Calculations on the (11-20) surface of trigonal In2Al2PAs3 (No. 156) (8.2 Å film) with PBEsol yield an electron affinity of 3.79 eV. Calculations on the (010) surface of orthorhombic Al2GaP2As (No. 44) (3.9 Å film) with PBEsol yield an electron affinity of 3.78 eV. With HSE06, we obtain for the (100) surface of orthorhombic GaB2As2Sb (No. 44) (7.1 Å film) an electron affinity of 4.19 eV. Calculations on the (0001) surface of CdO (P63/m) (7.4 Å film) with PBEsol yield an electron affinity of 4.86 eV. Calculations on the (110) surface of tetragonal BeGeSb2 (No. 122) (8.2 Å film) with r2SCAN+D3(BJ) yield an electron affinity of 4.70 eV. Measurements on Al2O3 (amorphous) find an electron affinity of 3 eV. With SCAN+rVV10, we obtain for the (100) surface of orthorhombic alumina (No. 36) (19.4 Å film) an electron affinity of 6.73 eV. With r2SCAN, we obtain for the (100) surface of tetragonal Hg5S2Se2Te (No. 119) (8.7 Å film) an electron affinity of 4.67 eV. With HSE12, we obtain for a sulfur substitutional on selenium (site 2 of 4) in a sheet of WMo2Se4Te2 (1 in 12) (remark: doubtful) an electron affinity of 3.81 eV.